r²SCAN shifted to the HSE06 gap run on monoclinic lanthanum hafnate (P2₁) finished: E_onset (direct absorption, α = 1/μm) = 5.96 eV, calculated energy difference ΔE (absorption onset minus band gap) = 0.08 eV, E_onset (direct absorption, α = 10/μm) = 6.27 eV, absorption coefficient at 589 nm from direct transitions = 0.00 per μm, ideal solar cell efficiency η (thickness L = 0.5 μm, direct absorption) = 0.0 %
r²SCAN+rVV10 shifted to the HSE06 gap run on orthorhombic niobium dioxide bromide (Pnma) finished: E_onset (direct absorption, α = 1/μm) = 2.98 eV, calculated energy difference ΔE (absorption onset minus band gap) = 0.26 eV, E_onset (direct absorption, α = 10/μm) = 3.05 eV, absorption coefficient at 589 nm from direct transitions = 0.00 per μm, ideal solar cell efficiency η (thickness L = 0.5 μm, direct absorption) = 4.6 %
r²SCAN+rVV10 shifted to the HSE06 gap run on In2HfBr5Cl (I4mm) finished: E_onset (direct absorption, α = 1/μm) = 3.90 eV, calculated energy difference ΔE (absorption onset minus band gap) = 0.34 eV, E_onset (direct absorption, α = 10/μm) = 4.21 eV, absorption coefficient at 589 nm from direct transitions = 0.00 per μm, ideal solar cell efficiency η (thickness L = 0.5 μm, direct absorption) = 0.1 %
r²SCAN+rVV10 shifted to the HSE06 gap run on 12R-lead iodide finished: E_onset (direct absorption, α = 1/μm) = 3.27 eV, calculated energy difference ΔE (absorption onset minus band gap) = 0.33 eV, E_onset (direct absorption, α = 10/μm) = 3.68 eV, absorption coefficient at 589 nm from direct transitions = 0.00 per μm, ideal solar cell efficiency η (thickness L = 0.5 μm, direct absorption) = 3.0 %
r²SCAN shifted to the HSE06 gap run on rhombohedral CsBa₂Zn₂F₉ (R3m) finished: E_onset (direct absorption, α = 1/μm) = 8.26 eV, calculated energy difference ΔE (absorption onset minus band gap) = 0.83 eV, E_onset (direct absorption, α = 10/μm) = 9.03 eV, absorption coefficient at 589 nm from direct transitions = 0.00 per μm, ideal solar cell efficiency η (thickness L = 0.5 μm, direct absorption) = 0.0 %
r²SCAN shifted to the HSE06 gap run on tetragonal Sr₄CaFe₂O₆S₂ (P4̄m2) finished: E_onset (direct absorption, α = 1/μm) = 3.77 eV, calculated energy difference ΔE (absorption onset minus band gap) = 0.07 eV, E_onset (direct absorption, α = 10/μm) = 3.87 eV, absorption coefficient at 589 nm from direct transitions = 0.00 per μm, ideal solar cell efficiency η (thickness L = 0.5 μm, direct absorption) = 0.4 %
r²SCAN+rVV10 shifted to the HSE06 gap run on triclinic C₁₂H₁₆BN₆NaS₃ (P1̄) finished: E_onset (direct absorption, α = 1/μm) = 4.29 eV, calculated energy difference ΔE (absorption onset minus band gap) = 0.08 eV, E_onset (direct absorption, α = 10/μm) = 4.58 eV, absorption coefficient at 589 nm from direct transitions = 0.00 per μm, ideal solar cell efficiency η (thickness L = 0.5 μm, direct absorption) = 0.0 %
r²SCAN+rVV10 shifted to the HSE06 gap run on monoclinic Pb₂CdSnCl₈ (P2/m) finished: E_onset (direct absorption, α = 1/μm) = 3.92 eV, calculated energy difference ΔE (absorption onset minus band gap) = 0.44 eV, E_onset (direct absorption, α = 10/μm) = 4.06 eV, absorption coefficient at 589 nm from direct transitions = 0.00 per μm, ideal solar cell efficiency η (thickness L = 0.5 μm, direct absorption) = 0.1 %
r²SCAN shifted to the HSE06 gap with spin–orbit coupling run on monoclinic Li₃LuI₆ (C2) finished: E_onset (direct absorption, α = 1/μm) = 4.29 eV, calculated energy difference ΔE (absorption onset minus band gap) = 0.31 eV, E_onset (direct absorption, α = 10/μm) = 4.53 eV, absorption coefficient at 589 nm from direct transitions = 0.00 per μm, ideal solar cell efficiency η (thickness L = 0.5 μm, direct absorption) = 0.0 %
r²SCAN+rVV10 shifted to the HSE06 gap run on monoclinic C₁₃H₁₁BrN₂O₃S (P2₁) finished: E_onset (direct absorption, α = 1/μm) = 2.95 eV, calculated energy difference ΔE (absorption onset minus band gap) = 0.00 eV, E_onset (direct absorption, α = 10/μm) = 2.95 eV, absorption coefficient at 589 nm from direct transitions = 0.00 per μm, ideal solar cell efficiency η (thickness L = 0.5 μm, direct absorption) = 5.3 %
r²SCAN shifted to the HSE06 gap run on orthorhombic rubidium permanganate (Pnma) finished: E_onset (direct absorption, α = 1/μm) = 3.41 eV, calculated energy difference ΔE (absorption onset minus band gap) = 0.06 eV, E_onset (direct absorption, α = 10/μm) = 3.45 eV, absorption coefficient at 589 nm from direct transitions = 0.00 per μm, ideal solar cell efficiency η (thickness L = 0.5 μm, direct absorption) = 1.7 %
r²SCAN shifted to the HSE06 gap with spin–orbit coupling run on triclinic Bi₃TaO₇ (P1̄) finished: E_onset (direct absorption, α = 1/μm) = 3.54 eV, calculated energy difference ΔE (absorption onset minus band gap) = 0.17 eV, E_onset (direct absorption, α = 10/μm) = 3.92 eV, absorption coefficient at 589 nm from direct transitions = 0.00 per μm, ideal solar cell efficiency η (thickness L = 0.5 μm, direct absorption) = 1.2 %
r²SCAN shifted to the HSE06 gap run on orthorhombic RbLiTiO₃ (Cmcm) finished: E_onset (direct absorption, α = 1/μm) = 5.25 eV, calculated energy difference ΔE (absorption onset minus band gap) = 0.12 eV, E_onset (direct absorption, α = 10/μm) = 5.38 eV, absorption coefficient at 589 nm from direct transitions = 0.00 per μm, ideal solar cell efficiency η (thickness L = 0.5 μm, direct absorption) = 0.0 %
r²SCAN+rVV10 shifted to the HSE06 gap run on triclinic C₂₂H₃₄N₂Ni₂O₂₀ (P1̄) finished: E_onset (direct absorption, α = 1/μm) = 4.58 eV, calculated energy difference ΔE (absorption onset minus band gap) = 0.08 eV, E_onset (direct absorption, α = 10/μm) = 5.60 eV, absorption coefficient at 589 nm from direct transitions = 0.00 per μm, ideal solar cell efficiency η (thickness L = 0.5 μm, direct absorption) = 0.0 %
r²SCAN shifted to the HSE06 gap run on monoclinic NaTmGe₂O₆ (C2/c) (remark: 4f levels left out) finished: E_onset (direct absorption, α = 1/μm) = 5.68 eV, calculated energy difference ΔE (absorption onset minus band gap) = 0.25 eV, E_onset (direct absorption, α = 10/μm) = 6.37 eV, absorption coefficient at 589 nm from direct transitions = 0.00 per μm, ideal solar cell efficiency η (thickness L = 0.5 μm, direct absorption) = 0.0 %
r²SCAN+rVV10 shifted to the HSE06 gap run on monoclinic Li₂AgYBr₆ (C2) finished: E_onset (direct absorption, α = 1/μm) = 4.99 eV, calculated energy difference ΔE (absorption onset minus band gap) = 0.25 eV, E_onset (direct absorption, α = 10/μm) = 5.18 eV, absorption coefficient at 589 nm from direct transitions = 0.00 per μm, ideal solar cell efficiency η (thickness L = 0.5 μm, direct absorption) = 0.0 %
r²SCAN shifted to the HSE06 gap run on monoclinic KBeAcF₆ (P2₁/m) finished: E_onset (direct absorption, α = 1/μm) = 9.29 eV, calculated energy difference ΔE (absorption onset minus band gap) = 0.13 eV, E_onset (direct absorption, α = 10/μm) = 10.14 eV, absorption coefficient at 589 nm from direct transitions = 0.00 per μm, ideal solar cell efficiency η (thickness L = 0.5 μm, direct absorption) = 0.0 %
r²SCAN+U+rVV10 shifted to the HSE06 gap run on TiV2Cl6 (C2/m) finished: E_onset (direct absorption, α = 1/μm) = 2.86 eV, calculated energy difference ΔE (absorption onset minus band gap) = 0.12 eV, E_onset (direct absorption, α = 10/μm) = 2.88 eV, absorption coefficient at 589 nm from direct transitions = 0.00 per μm, ideal solar cell efficiency η (thickness L = 0.5 μm, direct absorption) = 4.2 %
r²SCAN+U shifted to the HSE06 gap run on Na3Y2CrO6 (C2/m) finished: E_onset (direct absorption, α = 1/μm) = 4.98 eV, calculated energy difference ΔE (absorption onset minus band gap) = 0.18 eV, E_onset (direct absorption, α = 10/μm) = 6.13 eV, absorption coefficient at 589 nm from direct transitions = 0.00 per μm, ideal solar cell efficiency η (thickness L = 0.5 μm, direct absorption) = 0.0 %
r²SCAN shifted to the HSE06 gap run on monoclinic KGe(CO₃)(PO₄) (P2₁) finished: E_onset (direct absorption, α = 1/μm) = 6.83 eV, calculated energy difference ΔE (absorption onset minus band gap) = 0.55 eV, E_onset (direct absorption, α = 10/μm) = 8.03 eV, absorption coefficient at 589 nm from direct transitions = 0.00 per μm, ideal solar cell efficiency η (thickness L = 0.5 μm, direct absorption) = 0.0 %
r²SCAN+rVV10 shifted to the HSE06 gap run on monoclinic PbH₂F₆ (C2/c) finished: E_onset (direct absorption, α = 1/μm) = 4.38 eV, calculated energy difference ΔE (absorption onset minus band gap) = 0.03 eV, E_onset (direct absorption, α = 10/μm) = 4.82 eV, absorption coefficient at 589 nm from direct transitions = 0.00 per μm, ideal solar cell efficiency η (thickness L = 0.5 μm, direct absorption) = 0.0 %
r²SCAN shifted to the HSE06 gap run on monoclinic KNaZnP₂O₇ (P2₁/c) finished: E_onset (direct absorption, α = 1/μm) = 7.10 eV, calculated energy difference ΔE (absorption onset minus band gap) = 0.83 eV, E_onset (direct absorption, α = 10/μm) = 7.89 eV, absorption coefficient at 589 nm from direct transitions = 0.00 per μm, ideal solar cell efficiency η (thickness L = 0.5 μm, direct absorption) = 0.0 %
r²SCAN+rVV10 shifted to the HSE06 gap run on Cs3Mg2Br5Cl2 (I4/mmm) finished: E_onset (direct absorption, α = 1/μm) = 4.91 eV, calculated energy difference ΔE (absorption onset minus band gap) = 0.28 eV, E_onset (direct absorption, α = 10/μm) = 6.33 eV, absorption coefficient at 589 nm from direct transitions = 0.00 per μm, ideal solar cell efficiency η (thickness L = 0.5 μm, direct absorption) = 0.0 %
r²SCAN shifted to the HSE06 gap run on monoclinic Ca₂H₃B₅O₁₁ (C2) finished: E_onset (direct absorption, α = 1/μm) = 7.75 eV, calculated energy difference ΔE (absorption onset minus band gap) = 0.38 eV, E_onset (direct absorption, α = 10/μm) = 8.60 eV, absorption coefficient at 589 nm from direct transitions = 0.00 per μm, ideal solar cell efficiency η (thickness L = 0.5 μm, direct absorption) = 0.0 %